Computed values

According to HSE06, Ca on Al's site next to Si on Al's site in alpha-Al2O3 in R-3c (charge +2, spin 1, about C1 symmetry, nucleus: O with 4 Al at 1.88 to 2.15 Å and 1 O at 2.13 Å, 7.14 Å from the atom with the most spin) has a l = 1 component of the spin population in the atom's PAW sphere of 0.419 electrons.